crystal & system & method & result \\
\hline
fifth transition state in the aqueous cleavage of the Si-Si bond of SiF3-SiF3 (a cluster model of silicon) by F⁻ & 3 further explicit waters, etchant at 1 mol/L, associative path; at this point: Si-O forms and 2 H transfers & B3LYP-D4/C-PCM & d(Si–Si) for the bond to the leaving group 4.486 Å; imaginary frequency magnitude 389 1/cm \\
second transition state in the aqueous oxidation of the Si-Si bond of SiH(OH)2-SiH3 (a cluster model of silicon) by H2O2 with NH3 & 3 further explicit waters, etchant at 1 mol/L, its parts already together, multistep oxidation; at this point: Si-O forms, Si-Si breaks, O-O breaks and 2 H transfers & B3LYP-D4/C-PCM & d(Si–Si) for the bond to the leaving group 2.474 Å; imaginary frequency magnitude 305 1/cm \\
third transition state in the aqueous cleavage of the Si-Si bond of SiF3-Si(SiH3)(GeH3)2 (a cluster model of SiGe) by HF & 3 further explicit waters, etchant at 1 mol/L, associative path; at this point: Si-O forms and H transfer & B3LYP-D4/C-PCM & d(Si–Si) for the bond to the leaving group 4.201 Å; imaginary frequency magnitude 262 1/cm; Si-O distance (forming bond) 2.611 Å; entering group–reaction centre–leaving group angle 84 ° \\
wet-etch intermediate for aqueous oxidation of the Si-Si bond in Si(SiH$_3$)$_2$(OH)-SiH$_3$, a cluster representing silicon, by H$_2$O$_2$ & 4 further explicit waters, etchant at 1 mol/L, multistep oxidation; at this point: adduct & B3LYP-D4/C-PCM & d(Si–Si) for the bond to the leaving group 2.376 Å \\
the third transition state in the aqueous cleavage of the Si-Si bond of SiF3-SiH(SiH3)2 (a cluster model of silicon) by F⁻ & 3 further explicit waters, etchant at 1 mol/L, associative path; at this point: Si-Si breaks & B3LYP-D4/C-PCM & d(Si–Si) for the bond to the leaving group 3.481 Å; imaginary frequency magnitude 48 1/cm \\
first TS, Si-Si cleavage of SiF$_3$-SiH$_2$OH (Si cluster) by HF, aq. & 3 further explicit waters, etchant at 1 mol/L, associative path; at this point: Si-F forms, Si-O forms and H transfer & B3LYP-D4/C-PCM & d(Si–Si) for the bond to the leaving group 2.364 Å; imaginary frequency magnitude 149 1/cm \\
the third transition state in the aqueous cleavage of the Si-Si bond of SiH3-SiH3 (a cluster model of silicon) by NH3 & 3 further explicit waters, etchant at 1 mol/L, direct path with no adduct; at this point: 2 H transfers & B3LYP-D4/C-PCM & d(Si–Si) for the bond to the leaving group 5.760 Å; imaginary frequency magnitude 1165 1/cm \\
intermediate in the aqueous oxidation of the Si-Si bond of Si(OH)2-Si on an edge of a ten-atom cage cut from silicon and capped with H, as on a (100) face (a cluster model of silicon) by H2O2 with HF & 3 further explicit waters, etchant at 1 mol/L, its parts already together, multistep oxidation; at this point: adduct & B3LYP-D4/C-PCM & d(Si–Si) for the bond to the leaving group 2.384 Å \\
first transition state in the aqueous cleavage of the Si-Si bond of SiF$_3$-SiH$_2$OH (a cluster model of silicon) by OH⁻ & 3 further explicit waters, etchant at 1 mol/L, associative path; at this point: Si-O forms and H transfer & B3LYP-D4/C-PCM & d(Si–Si) for the bond to the leaving group 2.357 Å; imaginary frequency magnitude 605 1/cm; Si-O distance (forming bond) 1.979 Å; entering group–reaction centre–leaving group angle 82 ° \\
second transition structure in the aqueous cleavage of the silicon-silicon bond of Si(OH)$_3$-SiH$_2$F (a cluster model of silicon) by OH⁻ & 3 further explicit waters, etchant at 1 mol/L, associative path; at this point: Si-Si breaks & B3LYP-D4/C-PCM & d(Si–Si) for the bond to the leaving group 2.929 Å; imaginary frequency magnitude 149 1/cm \\
first transition state in the aqueous cleavage of the Si-Si bond of SiH2(NH2)-SiH3 (a cluster model of silicon-rich nitride) by HF2⁻ & 3 further explicit waters, etchant at 1 mol/L, associative path; at this point: Si-F forms & B3LYP-D4/C-PCM & d(Si–Si) for the bond to the leaving group 2.340 Å; imaginary frequency magnitude 73 1/cm; Si-F distance (forming bond) 2.837 Å; entering group–reaction centre–leaving group angle 68 ° \\
the first transition state in the aqueous cleavage of the Si-Si bond of Si(OH)3-SiH2F (a cluster model of silicon) by water & 3 further explicit waters, in pure water, associative path; at this point: Si-O forms & B3LYP-D4/C-PCM & d(Si–Si) for the bond to the leaving group 2.336 Å; imaginary frequency magnitude 84 1/cm; Si-O distance (forming bond) 2.238 Å; entering group–reaction centre–leaving group angle 79 ° \\